First-principles data

Compound & System & Functional & Nearest-neighbor distance from the molecule's H to surface Cu [Å] & Maximum H-H bond elongation in the molecule upon adsorption [%] & Q_Bader(adsorbate) [e] \\
\hline
bare Cu(111) & H2 adsorbed on a full inhibitor layer of CF3COOH (bound by CF3COOH → C2O2F3* + ½ H2; 6.1 per nm²), 1.48 nm² cell & r²SCAN+rVV10 & 1.78 & 5 & 0.07 \\